Calculated properties

Formula  Space group  Method  Result
Mg2HfIn4  Cmmm  r2SCAN meta-GGA  size of the Hf NMR quadrupolar coupling C$_Q$ 797 MHz; highest-frequency Hf NQR line 163 MHz
orthorhombic RuCaNa$_2$O$_4$  #74  r2SCAN meta-GGA  size of the Ru NMR quadrupolar coupling C$_Q$ 78.1 MHz; highest-frequency Ru NQR line 23.4 MHz